Computed values

1. La<sub>2</sub>Ir<sub>3</sub>AgGa<sub>4</sub> (No. 115), neutral gallium vacancy (site 3 of 3), 30-atom simulation cell, with respect to the elemental phases: DFT (PBEsol) formation energy 1.84 eV
2. YCuAs<sub>2</sub> (No. 12), neutral interstitial oxygen atom, 32-atom simulation cell, with respect to the elemental phases: r2SCAN meta-GGA formation energy -1.97 eV
3. Fr<sub>2</sub>PdH<sub>6</sub> (No. 225), neutral hydrogen self-interstitial, 36-atom simulation cell, with respect to the elemental phases: DFT-LDA (remark: doubtful: it includes the strain energy of another functional's geometry) formation energy 2.16 eV
4. Sc4IrAl3 (Pmmm), neutral Sc vacancy (next to 6 Al, 2 Ir and 6 Sc), 32-atom cell, from the pure elements: MACE-MPA-0 (machine-learned potential) formation energy 1.78 eV